First-principles data

According to DFT (PBEsol), Mg$_2$Zn$_3$S$_2$Te$_3$ (space group R3m, #160) has a minimum optical phonon frequency ω$_{min}$ at the Γ point (imaginary modes negative) of 24.82 cm-1. At the DFT (r2SCAN) level, Ta$_8$Ru$_3$Zn (space group P4/mmm, #123) shows a minimum optical phonon frequency ω$_{min}$ at the Γ point (imaginary modes negative) of 44.54 cm-1. According to PET-OMat-S (machine-learned potential), MgGa$_6$Al (space group P4/mmm, #123) has a minimum optical phonon frequency ω$_{min}$ at the Γ point (imaginary modes negative) of 43.54 cm-1. At the PET-MAD-S 1.6 (machine-learned potential) level, InSbS$_2$ (space group P2/m, #10) shows a minimum optical phonon frequency ω$_{min}$ at the Γ point (imaginary modes negative) of 23.50 cm-1. At the HISS level, HfPdAgAl (space group F$\bar{4}$3m, #216) shows a minimum optical phonon frequency ω$_{min}$ at the Γ point (imaginary modes negative) of 100.2 cm-1. According to PET-MAD-S 1.6 (machine-learned potential), Ag$_4$AlSnSb$_2$ (space group P$\bar{4}$m2, #115) has a minimum optical phonon frequency ω$_{min}$ at the Γ point (imaginary modes negative) of 17.44 cm-1. At the DFT (r2SCAN) level, Au5Bi (space group P2/m) shows a minimum optical phonon frequency ω$_{min}$ at the Γ point (imaginary modes negative) of 11.93 cm-1. According to PET-OMat-S (machine-learned potential), Au$_4$Zn$_5$ (space group I4/mmm, #139) has a minimum optical phonon frequency ω$_{min}$ at the Γ point (imaginary modes negative) of -40.96 cm-1.